Computed values

According to DFT-r2SCAN, an In atom (bonded to 5 O; 3.21 Å from the defect) at interstitial H (charge -1; as a hydroxyl; nearest metals Ga at 2.4 Å, Ga at 2.4 Å, Zn at 2.5 Å, In at 3.1 Å and In at 3.2 Å) in amorphous InGaZnO4 (cooled at 3 K/ps) (remark: not checked against measurements; a learned potential made the glass; metals trap two of the electrons, and in HSE06 such forms are almost never as stable as charge +1; includes a lasting rearrangement of the glass; without the cell's charged background, about 0.2 eV higher per unit of positive charge; with the core hole its sign may differ) has an In 1s binding energy shift without final-state effects, relative to the In average in the defect-free film of -0.29 eV and an In 1s binding energy shift in the initial-state approximation, relative to the same atom without the defect of -0.23 eV.